| Crystal | Case | Functional | Remark | Base-10 logarithm of the reaction probability per incident gas molecule at 300 °C, if not blocked by the layer |
|---|---|---|---|---|
| *CH3CH(CH3)OH → *CH3CH(CH2)OH + *H on Mo(110) predosed with oxygen to 10.7 atoms nm⁻² | surface cell area 1.12 nm² | harmonic transition-state theory on r2SCAN+rVV10//rev-vdW-DF2 | the same calculation in rev-vdW-DF2 missed its lab check on clean surfaces' barriers; the layer has a lower arrangement that the search missed; the barrier may be too high, as the path starts above the reactants' lowest state; any barrier to entering the layer is left out; may be too fast, as any rise to the separated fragments isn't counted | -4.4 |
| surface reaction Ru(acac)3(ads) → Ru(acac)2(ads) + acac(ads) on Ru(0001) at an initial O coverage of 5.0 nm⁻² | 1.59 nm² cell, acac: acetylacetonate | harmonic transition-state theory on r2SCAN+rVV10//rev-vdW-DF2 | the same calculation in rev-vdW-DF2 missed its lab check on clean surfaces' barriers; the barrier may be far too high, as the path may not begin at the reactant's lowest pose; any barrier to entering the layer is left out; DFT didn't follow the whole path; may be too fast, as any rise to the separated fragments isn't counted | 0.0 |